{"compound": "rock-salt ZrN", "space_group": "Fm-3m", "method": "GGA-PBEsol", "logarithmic mean energy of the phonons that couple [meV]": 32.3, "London penetration depth without defects [nm]": 29, "coherence length without defects [nm]": 100, "spread of the superconducting gap over the Fermi surface [%]": 43, "product of λ and the phonons' mean square energy [meV²]": 1152}
{"compound": "YC4", "space_group": "Cmcm", "method": "r²SCAN", "logarithmic mean energy of the phonons that couple [meV]": 41.6, "London penetration depth without defects in r2SCAN [nm]": 61, "coherence length without defects in r2SCAN [nm]": 1583, "product of λ and the phonons' mean square energy in r2SCAN [meV²]": 2025}
{"compound": "tetragonal Hf₂ReAg", "space_group": "P4/mmm", "method": "GGA-PBEsol", "logarithmic mean energy of the phonons that couple [meV]": 11.9, "London penetration depth without defects [nm]": 49, "coherence length without defects [nm]": 1167, "product of λ and the phonons' mean square energy [meV²]": 82}
{"compound": "hexagonal BaAlSi", "space_group": "P6̄m2", "method": "GGA-PBEsol", "logarithmic mean energy of the phonons that couple [meV]": 12.2, "London penetration depth without defects [nm]": 75, "coherence length without defects [nm]": 106, "spread of the superconducting gap over the Fermi surface [%]": 26, "product of λ and the phonons' mean square energy [meV²]": 185}
{"compound": "tetragonal Zr₂Cu₂Ga", "space_group": "P4/mbm", "method": "GGA-PBEsol", "logarithmic mean energy of the phonons that couple [meV]": 14.5, "London penetration depth without defects [nm]": 85, "coherence length without defects [nm]": 798, "product of λ and the phonons' mean square energy [meV²]": 117}
{"compound": "cubic PaN₂", "space_group": "Fm3̄m", "method": "GGA-PBEsol", "logarithmic mean energy of the phonons that couple [meV]": 30.3, "London penetration depth without defects [nm]": 53, "coherence length without defects [nm]": 287, "spread of the superconducting gap over the Fermi surface [%]": 76, "product of λ and the phonons' mean square energy [meV²]": 745, "thermodynamic critical field at 0 K [mT]": 17}
{"compound": "CaC", "space_group": "C2/m", "method": "GGA-PBEsol", "logarithmic mean energy of the phonons that couple [meV]": 23.7, "London penetration depth without defects [nm]": 69, "coherence length without defects [nm]": 3429, "product of λ and the phonons' mean square energy [meV²]": 594, "depairing current density without defects [MA/cm²]": 1}
{"compound": "monoclinic In₅Sb", "space_group": "C2/m", "method": "GGA-PBEsol", "logarithmic mean energy of the phonons that couple [meV]": 6.1, "London penetration depth without defects [nm]": 37, "coherence length without defects [nm]": 222, "spread of the superconducting gap over the Fermi surface [%]": 37, "product of λ and the phonons' mean square energy [meV²]": 61, "depairing current density without defects [MA/cm²]": 34}
{"compound": "PdH", "space_group": "R3m", "method": "GGA-PBEsol", "logarithmic mean energy of the phonons that couple [meV]": 23.0, "London penetration depth without defects [nm]": 49, "coherence length without defects [nm]": 8, "spread of the superconducting gap over the Fermi surface [%]": 35, "product of λ and the phonons' mean square energy [meV²]": 1751}
{"compound": "trigonal NaCaCu₂P₂", "space_group": "P3̄m1", "method": "r²SCAN", "logarithmic mean energy of the phonons that couple [meV]": 21.1, "product of λ and the phonons' mean square energy in r2SCAN [meV²]": 165}
{"compound": "perovskite CaPdH3", "space_group": "Pm-3m", "method": "r²SCAN", "logarithmic mean energy of the phonons that couple [meV]": 71.7, "product of λ and the phonons' mean square energy in r2SCAN [meV²]": 2606}
{"compound": "orthorhombic LaPd₅", "space_group": "Cmmm", "method": "GGA-PBEsol", "logarithmic mean energy of the phonons that couple [meV]": 11.2, "product of λ and the phonons' mean square energy [meV²]": 28}
{"compound": "hexagonal LaGaAl", "space_group": "P6̄m2", "method": "GGA-PBEsol", "logarithmic mean energy of the phonons that couple [meV]": 11.8, "London penetration depth without defects [nm]": 66, "coherence length without defects [nm]": 419, "spread of the superconducting gap over the Fermi surface [%]": 32, "product of λ and the phonons' mean square energy [meV²]": 118}
{"compound": "Ti₃GeC₂ MAX phase", "method": "GGA-PBEsol", "logarithmic mean energy of the phonons that couple [meV]": 31.5, "product of λ and the phonons' mean square energy [meV²]": 462}
{"compound": "cubic LuAgPb", "space_group": "F4̄3m", "method": "GGA-PBEsol", "logarithmic mean energy of the phonons that couple [meV]": 9.0, "product of λ and the phonons' mean square energy [meV²]": 12}
{"compound": "orthorhombic NbW₂B₄", "space_group": "Immm", "method": "GGA-PBEsol", "logarithmic mean energy of the phonons that couple [meV]": 25.8, "London penetration depth without defects [nm]": 39, "coherence length without defects [nm]": 193, "spread of the superconducting gap over the Fermi surface [%]": 49, "product of λ and the phonons' mean square energy [meV²]": 853}